Q: What does DFT-r2SCAN give for Ta4Mo3Rh (Pmmm)?
A: The electronic density of states at the Fermi level N(EF) is 0.59 per eV per atom.

Q: What does DFT-HSE06 give for BaAu4Bi2 (I4/mmm)?
A: The calculated band gap Eg is 0.0 eV.

Q: What does DFT-r2SCAN give for SrZn2GaGe (Imm2)?
A: The colour parameter L* is 79, the colour parameter a* is -4, the b* is -4 and the CIE 1976 a,b chroma is 6.

Q: What does DFT-HSE06 give for TlTa(PO4)2 (C2/m)?
A: The calculated minimum vertical gap between the valence and conduction bands is 4.67 eV, the calculated Eg^SOC is 4.53 eV and the calculated Eg^dir (with SOC) is 4.62 eV.

Q: What does DFT-r2SCAN give for Sc3Rh2Sn (P4/mmm)?
A: The orbital-resolved DOS at EF for Sc 3d (eV⁻¹ per Sc atom) is 0.48, the orbital-resolved DOS at EF for Rh 4d (eV⁻¹ per Rh atom) is 0.14, the orbital-resolved DOS at EF for Sn 5s (eV⁻¹ per Sn atom) is 0.031 and the orbital-resolved DOS at EF for Sn 5p (eV⁻¹ per Sn atom) is 0.21.

Task: estimate the r2SCAN+rVV10 result for C8H14N4OS (P-1).
Answer: pressure derivative of the band gap -36.4 meV/GPa, calculated V(dE_g/dV) 0.42 eV, calculated dE_g^dir/d ln V 0.39 eV and bulk modulus −V(∂P/∂V) 11.5 GPa

Task: estimate the r2SCAN+U result for CuNi2AsO6 (R3).
Answer: pressure derivative of the band gap 3.0 meV/GPa, calculated V(dE_g/dV) -0.58 eV, calculated dE_g^dir/d ln V -0.58 eV, volume scaling exponent of the magnetic moment 0.14 and bulk modulus −V(∂P/∂V) 196 GPa

Q: What does r2SCAN+rVV10 give for CsYCdI6 (P312)?
A: The occupied I 5p band center relative to the valence band maximum is -1.10 eV.

Q: What does DFT-r2SCAN give for 6R-CaGe2 (R-3m)?
A: The σ_abs/V for a small spherical nanoparticle in water at λ = 400–700 nm is 7.5 μm²/μm³ and the σ_abs/V for a small spherical nanoparticle in water at λ = 700–1350 nm is 1.6 μm²/μm³.

Task: estimate the DFT-r2SCAN result for TaCrPt6 (P4/mmm).
Answer: calculated Eg^SOC 0.00 eV

Q: What does DFT-r2SCAN give for Sr2CaZn6 (P6/mmm)?
A: The absolute value of the nuclear quadrupole coupling constant of calcium is 0.405 MHz, the highest NQR transition frequency for Ca is 0.087 MHz, the electric field gradient Vzz at Zn is 6.79 ×10²¹ V/m², the asymmetry parameter of the electric field gradient at Zn is 0.09, the absolute value of the nuclear quadrupole coupling constant of zinc is 20.0 MHz and the highest NQR transition frequency for Zn is 6.00 MHz.

Q: What does DFT-r2SCAN give for Pt3Cu3In2 (Pmmm)?
A: The colour parameter L* is 81, the colour parameter a* is 0.00, the b* is 6 and the CIE 1976 a,b chroma is 6.